Calculated properties

Task: estimate the DFT-r2SCAN result for HfP2S6 [Fdd2].
Answer: D_calc 2.88 g/cm3, decomposition energy (negative if stable) -35 meV per atom and cohesive energy Ec 4.23 eV/atom

Task: estimate the DFT-r2SCAN result for RbAlF4 [P4/mbm].
Answer: bulk modulus B0 52 GPa

Q: What does AFQMC on cohesion (with the RPA's size correction) give for AlBiTeO6 [P312]?
A: The E_coh (AFQMC) is 4.608 eV/atom and the relative correlation contribution to the cohesive energy is 51 %.

Q: What does r2SCAN, harmonic give for Ba2ZnP2O8 [C2/m]?
A: The min. optical phonon freq. at Γ (DFT-r2SCAN, neg. if imag.) is 64 cm⁻¹, the frequency of the top phonon branch at Γ at the r2SCAN level, ignoring LO-TO splitting is 1096 cm⁻¹, the minimum r2SCAN phonon frequency at cell-doubling zone-boundary points (negative if imaginary) is 38 cm⁻¹, the r²SCAN minimum phonon frequency (negative if imaginary, otherwise set to 0) is 0 cm⁻¹, the highest phonon frequency calculated with r2SCAN is 1147 cm⁻¹ and the average phonon frequency (r2SCAN) is 424 cm⁻¹.

Q: What does DFT-r2SCAN give for B2 ThSb?
A: The D_calc is 10.09 g/cm3, the decomposition energy (negative if stable) is 164 meV per atom, the cohesive energy Ec is 5.18 eV/atom and the N(EF) is 0.50 per eV per atom.

Q: What does r2SCAN+rVV10 give for CdKGeAs2 [P-1]?
A: The heat of formation is -0.39 eV/atom.

Q: What does r2SCAN+rVV10, harmonic give for Rb2In2As2O [C2/m]?
A: The min. optical phonon freq. at Γ (DFT-r2SCAN, neg. if imag.) is 64 cm⁻¹, the frequency of the top phonon branch at Γ at the r2SCAN level, ignoring LO-TO splitting is 591 cm⁻¹, the minimum r2SCAN phonon frequency at cell-doubling zone-boundary points (negative if imaginary) is 28 cm⁻¹, the r²SCAN minimum phonon frequency (negative if imaginary, otherwise set to 0) is 0 cm⁻¹, the highest phonon frequency calculated with r2SCAN is 661 cm⁻¹ and the average phonon frequency (r2SCAN) is 143 cm⁻¹.

Q: What does r2SCAN+U give for MnMg3O4 [I4/mmm]?
A: The D_calc is 4.06 g/cm3 and the decomposition energy (negative if stable) is 24 meV per atom.

Q: What does DFT-r2SCAN give for antiperovskite ZnMn3N [Pm-3m] (remark: the magnetic order is undecided)?
A: The magnetization M is 0.00 μB/atom.

Task: estimate the DFT-r2SCAN result for the (203) surface of Mn4Al5 [C2/m].
Answer: specific surface energy 1.65 J/m²

Task: estimate the r2SCAN+rVV10 result for TiP-type HfAs [P63/mmc].
Answer: heat of formation -1.19 eV/atom

Task: estimate the AFQMC on cohesion (with the RPA's size correction) result for MgCaLiSiN3 [C2/m].
Answer: E_coh (AFQMC) 4.664 eV/atom and relative correlation contribution to the cohesive energy 40 %

Q: What does DFT-r2SCAN give for a (11-20)-oriented Sr6BiAlB6O18 surface [R-3]?
A: The specific surface energy is 0.99 J/m².

Q: What does r2SCAN+rVV10 give for a (10-1)-oriented BiKP2S6 surface [P21]?
A: The specific surface energy is 0.27 J/m².

Q: What does r2SCAN+U give for V2CuO6 [P-1]?
A: The heat of formation is -2.00 eV/atom.

Q: What does DFT-r2SCAN give for a (110)-oriented Bi2TlNa surface [P4/mmm]?
A: The WF is 3.61 eV.

Task: estimate the DFT-r2SCAN result for the (111) surface of α-Zn2V2O7 [C2/c].
Answer: specific surface energy 0.70 J/m²

Q: What does DFT-r2SCAN give for a (001)-oriented AlSc5Se4 surface [I4/m]?
A: The WF is 3.37 eV.

Q: What does DFT-r2SCAN give for Ga3Co6Mn6Ge [R-3m]?
A: The D_calc is 8.25 g/cm3, the decomposition energy (negative if stable) is 44 meV per atom, the cohesive energy Ec is 3.98 eV/atom and the N(EF) is 0.51 per eV per atom.

Q: What does HSE06 fit to orders give for beta-V2Mn2O7 [C2/m] (transition: either)?
A: The mean-field TC or TN from Jij fitted to HSE06 spin-configuration energies is 41 K, the Curie–Weiss temperature ΘCW from a spin-model fit to HSE06 energies of magnetic orders is 12 K and the HSE06 spin-wave bandwidth from exchange constants fitted to magnetic orderings is 7 meV.

Q: What does DFT-r2SCAN give for kesterite-type ZnCu2SiTe4?
A: The magnetization M is 0.00 μB/atom.

Measurements on BP (zinc blende, F-43m) find a band gap of 2.0 eV.
Q: What does DFT-r2SCAN give for wurtzite BP?
A: The calculated band-gap energy is 1.20 eV.

Task: estimate the r2SCAN+rVV10 result for Ca3SiBr2 [Immm].
Answer: heat of formation -1.42 eV/atom

Q: What does r2SCAN+U give for CuCsO2 [Cmcm]?
A: The elastic shear modulus is 13 GPa and the E is 34 GPa.

Q: What does DFT-r2SCAN give for YN3O9 [R3]?
A: The elastic shear modulus is 8 GPa and the E is 21 GPa.

Task: estimate the r2SCAN+rVV10 result for BaGe2O5 [Cmce].
Answer: elastic shear modulus 67 GPa and E 171 GPa

Task: estimate the DFT-r2SCAN result for MgBaF4 [Cmc21].
Answer: heat of formation -4.02 eV/atom

Q: What does r2SCAN+rVV10 give for BaMg2Se3 [Immm]?
A: The elastic shear modulus is 28 GPa and the E is 71 GPa.

Task: estimate the DFT-r2SCAN result for CsCuO [I4/mmm].
Answer: magnetization M 0.00 μB/atom

Q: What does r2SCAN+rVV10 give for TlSr3N [P63/mmc]?
A: The maximum local moment m_max is 0.42 μ_B, the saturation magnetisation μ_0M_s is 0.00 T, the Fermi-level spin polarization magnitude is 0.00 % and the ferromagnetic stabilization energy relative to the lowest competing magnetic order is -68 meV per magnetic atom.

Task: estimate the DFT-r2SCAN result for Ti5HfN4 [C2/m].
Answer: mean atomic volume 11.8 Å³/atom

Task: estimate the DFT-r2SCAN result for a (010)-oriented ZnHg2S3 surface [Cmc21].
Answer: specific surface energy 0.29 J/m²